Simulation summary

crystal  symmetry  system  method  remark  result
rutile TiO₂  -  H–vacancy defect pair (Hᵢ–V_O), charge +1, atom: O with 3 Ti at 1.84 to 2.01 Å, 3.9 Å from the defect  HSE06 ΔSCF on r2SCAN geometries  such values missed their lab check; the H fills the vacancy  core-level O 1s binding-energy shift (relative to the perfect crystal) 0.24 eV
orthorhombic TiSi  Pnma  Ag dopant on a Ti site, chemical potentials bounded by the elemental phases or spontaneous vacancy formation, competing compounds not considered  r²SCAN  not checked against measurements  solution energy (Ti-rich, Ag from bulk Ag) 3.60 eV; solution energy (Si-rich, Ag from bulk Ag) 1.99 eV
180° domain wall on the (101̄0) plane in wurtzite Al₀.₅₀₀Zn₀.₂₅₀Hf₀.₂₅₀N  -  IDB* zigzag wall, one random alloy configuration, 216-site supercell  PBEsol on r2SCAN+rVV10 geometries  not checked against measurements  wall energy 164 mJ/m²; mean barrier for the wall to move one step, held flat 240 mJ/m²
an O vacancy with added H near the interface of amorphous HfO2 on amorphous InGaZnO4  -  0.8 Å into the amorphous InGaZnO4 from interface 1  r²SCAN  one site in one model; includes a wider rearrangement of the stack; the passivant doesn't stay bonded at the defect; not checked against measurements  binding energy (positive if bound) relative to a free H atom (charge +1 before and after) 3.90 eV